compound  space group  method  remark  bulk modulus [GPa]
tetragonal Sc-Rh-Zn compound Sc₂RhZn  P4/mmm, tetragonal  PET-MAD-S 1.6 (machine-learned potential)  -  98
orthorhombic cadmium mercury magnesium telluride (Cd₂HgMgTe₄)  Pmm2, orthorhombic  MACE-MPA-0 (machine-learned potential)  -  34
FeRu3Pt8  C2/m  PBEsol  not the ground state  287
tetragonal Ag₂Na₂Cl₃Br  P4/mmm, tetragonal  PET-MAD-S 1.6 (machine-learned potential)  -  37
rhombohedral ordered Si₂.₅Ge₁.₅C  R3m, rhombohedral  PBEsol  -  95
In3P2Sb  P3m1  PBEsol  -  56
cubic In-Zr-Cu compound InZrCu₄  F4̄3m, cubic  MACE-MPA-0 (machine-learned potential)  -  118
hexagonal tantalum zirconium nitride (Ta₂ZrN₃)  P6̄2c, hexagonal  PBEsol  -  286
Ta2MoAsP2  Amm2  PET-MAD-S 1.6 (machine-learned potential)  -  177
orthorhombic cesium lanthanum lutetium fluoride (CsLaLuF₇)  Amm2, orthorhombic  SevenNet-0 (machine-learned potential)  -  52
cubic AgICl₆  Fm3̄m, cubic  PBEsol  -  32
tetragonal Ti-Zn-Ga compound Ti₃Zn₂Ga  P4/mmm, tetragonal  PBEsol  -  125
trigonal CdNa₂STe  P3m1, trigonal  rVV10  -  28
monoclinic Bi₂Se₂IBr  Pm, monoclinic  MACE-MPA-0+D3(BJ) (machine-learned potential)  -  24
rhombohedral PbSb₂SnO₆  R3, rhombohedral  MACE-MPA-0+D3(BJ) (machine-learned potential)  -  31
orthorhombic HgCd₃S₂Se₂  Pmm2, orthorhombic  PBEsol  -  56
rhombohedral Ca-Co-Cu compound CaCoCu₂  R3m, rhombohedral  PET-OMat-S (machine-learned potential)  -  64
Ta2IrAl3  P63/mmc  HSE06  -  203
Mg2NbAg3  P4/mmm  MACE-MPA-0 (machine-learned potential)  -  77
monoclinic Ta-Cr-Mn-Co compound Ta₂CrMnCo₂  C2/m, monoclinic  PBEsol  -  261
Ta4ZnC2P  P-6m2  PBEsol  -  210
YCoZnAl2  I4mm  PBEsol  -  100
orthorhombic vanadium gallium carbide (V₆Ga₂C)  Immm, orthorhombic  PET-OMat-S (machine-learned potential)  doubtful: the cell is unstable against strain in DFT  184
rhombohedral In₃Ga₂As₂Bi₃  R3m, rhombohedral  PET-MAD-S 1.6+D3(BJ) (machine-learned potential)  -  46
tetragonal ruthenium silicide (RuSi)  P4/nmm, tetragonal  r2SCAN  -  215
Fe9Zn2Cd  Cmmm  PBEsol  doubtful  182
tetragonal La-Y-Al compound LaYAl₂  P4/mmm, tetragonal  PET-OMat-S (machine-learned potential)  -  56
tetragonal Hf-Pd-Ag compound Hf₂PdAg₃  P4mm, tetragonal  PBEsol  -  149
SrLa2Hg3  P4/mmm  PBEsol  -  47
monoclinic barium hafnium titanium phosphide (Ba₃Hf₂TiP₆)  C2/m, monoclinic  PBEsol  -  77
tetragonal Rh-Cu-Al compound Rh₂CuAl  P4/mmm, tetragonal  MACE-MPA-0 (machine-learned potential)  -  189
Hg3Ga3Te2SeI3  P31m  PBEsol+D4  -  27